[ωB97X-D3(BJ)] gaseous TaH4Cp: dipole moment = 4.16 D
[ωB97X-D3(BJ)] gaseous Ir(C2H5)(EtCp)I(CO): dipole moment = 5.57 D
[ωB97X-D3(BJ)] gaseous triplet RhH(CH3)Cl3 (remark: a species has a lower, rearranged form; a species is a high-lying triplet, not what would really form): dipole moment = 2.41 D
[ωB97X-D3(BJ)] gaseous Ta(N(CH3)2)4I: dipole moment = 4.95 D
[rev-vdW-DF2] gaseous BeCl2, from the I41/acd crystal, 16 f.u. per primitive cell: dipole moment = 0.00 D, lowest harmonic wavenumber = 234 cm-1
[ωB97X-D3(BJ)] gaseous Ru(OOH)F4: dipole moment = 2.04 D
[ωB97X-D3(BJ)] gaseous TaH(CO)4: dipole moment = 0.60 D
[ωB97X-D3(BJ)] gaseous CH3SiH(CH3)PH2: dipole moment = 1.64 D
[ωB97X-D3(BJ)] gaseous Ru(NH2NH)(MeCp): dipole moment = 2.57 D
[ωB97M-V without VV10//ωB97X-D3(BJ)] gaseous AsMe2(OiPr), name: isopropoxydimethylarsine: dipole moment = 0.62 D
[ωB97X-D3(BJ)] gaseous Zn(C2H5)(dmap), dmap: 1-dimethylamino-2-propoxide: dipole moment = 4.27 D
[rev-vdW-DF2] gaseous InC12H33OSi3, the monomer of In2(C4H11OSi)2(CH2SiMe3)4 (C4H11OSi has SMILES C[Si](C)(C)C[O-], CH2SiMe3 has SMILES C[Si](C)(C)[CH2-]), from the crystal with space group P-1, 2 formula units per primitive cell, hypothetical packing copied from the Ga analogue: dipole moment = 2.38 D, lowest harmonic wavenumber = 26 cm-1
[ωB97X-D3(BJ)] gaseous Hf(NHSi(OSiH3)3)CpCl2: dipole moment = 2.97 D
[ωB97X-D3(BJ)] gaseous WCp2Cl2: dipole moment = 6.63 D
[ωB97X-D3(BJ)] gaseous B(CH3)2(OC(CH3)(O)): dipole moment = 2.02 D
[ωB97X-D3(BJ)] gaseous Ta(NH2)Br4: dipole moment = 2.25 D
[ωB97X-D3(BJ)] gaseous WH4(O): dipole moment = 1.81 D